{"formula": "clean cobalt (0001) versus OH-terminated amorphous SiO₂ (4.1 OH/nm²)", "case": "initial uptake of bis(cyclopentadienyl)cobalt after the inhibitor bis(dimethylamino)dimethylsilane (100 Pa; a layer with a one-molecule gap in each cell wherever it stays, which leaves Co(0001) with none), precursor at 10 Pa", "xc": "transition-state theory on optB88-vdW//r2SCAN+rVV10 (no better than guessing on published processes)", "remark": "r2SCAN+rVV10 missed its lab check on sticking probabilities; first steps on ideal surfaces, not a film's selectivity; one patch of a glass that a learned potential made; the slab has a lower form; this approach missed its lab check on selectivity; uptake on Co(0001) may be too high; uptake on SiO2 is rough", "log10 of the uptake rate on Co(0001) over that on SiO2 (150 °C)": 9.1, "log10 of the uptake rate on Co(0001) over that on SiO2 (250 °C)": 8.3, "log10 of the uptake rate on Co(0001) over that on SiO2 (350 °C)": 7.8}